compound, symmetry, case, functional, remark, highest optical phonon frequency at Γ [cm-1]
Cs2NaRhI4Br2, C2/m, -, r2SCAN meta-GGA, without LO-TO splitting, 230
α-SnS, -, "+3% equibiaxial strain in (001), other strain components zero", DFT (PBEsol), without LO-TO splitting, 277